DFT results

r2SCAN gives ordered LaIr2Sn1.5Ge0.5 (P-4m2) an interband part of Im ε(ω) at a photon energy of 0.5 eV of 39, an interband part of Im ε(ω) at a photon energy of 0.75 eV of 35, an interband part of Im ε(ω) at a photon energy of 1 eV of 42, an interband part of Im ε(ω) at a photon energy of 1.25 eV of 29, an interband part of Im ε(ω) at a photon energy of 1.5 eV of 22 and an interband part of Im ε(ω) at a photon energy of 2 eV of 16.
r2SCAN predicts that Ti4AuC2P (P-6m2) has an interband part of Im ε(ω) at a photon energy of 3 eV of 15 and an interband part of Im ε(ω) at a photon energy of 5 eV of 12.
r2SCAN gives BaNi6As2 (P4/mmm) an interband part of Im ε(ω) at a photon energy of 3 eV of 7.9 and an interband part of Im ε(ω) at a photon energy of 5 eV of 6.1.
r2SCAN gives Ba2MgPt3Sn4 (P-4m2) an interband part of Im ε(ω) at a photon energy of 3 eV of 7.9 and an interband part of Im ε(ω) at a photon energy of 5 eV of 6.9.
r2SCAN gives AgGa6Al2 (P-6m2) an interband part of Im ε(ω) at a photon energy of 3 eV of 4.0 and an interband part of Im ε(ω) at a photon energy of 5 eV of 1.1.
r2SCAN gives Sc5PTe4 (R-3m) an interband part of Im ε(ω) at a photon energy of 0.5 eV of 41, an interband part of Im ε(ω) at a photon energy of 0.75 eV of 16, an interband part of Im ε(ω) at a photon energy of 1 eV of 6.4, an interband part of Im ε(ω) at a photon energy of 1.25 eV of 4.5, an interband part of Im ε(ω) at a photon energy of 1.5 eV of 3.9 and an interband part of Im ε(ω) at a photon energy of 2 eV of 3.8.
r2SCAN predicts that Y3MgRhPt2Zn2 (Amm2) has an interband part of Im ε(ω) at a photon energy of 0.5 eV of 103, an interband part of Im ε(ω) at a photon energy of 0.75 eV of 58, an interband part of Im ε(ω) at a photon energy of 1 eV of 35, an interband part of Im ε(ω) at a photon energy of 1.25 eV of 31, an interband part of Im ε(ω) at a photon energy of 1.5 eV of 21 and an interband part of Im ε(ω) at a photon energy of 2 eV of 12.
r2SCAN predicts that LaNi2Ga3 (P6/mmm) has an interband part of Im ε(ω) at a photon energy of 3 eV of 9.5 and an interband part of Im ε(ω) at a photon energy of 5 eV of 9.7.